Crystal & Functional & Remark & log10 k_b (s⁻¹ per site, unit coverages) at 300 °C \\
\hline
the reaction CH2OH* → HCHO* + H* on Al-terminated Al3Ta(110) & harmonic transition-state theory on optB88-vdW//rev-vdW-DF2 & the same calculation in rev-vdW-DF2 missed its lab check on barriers; a lower minimum than the products' lies just after the saddle & 7.7 \\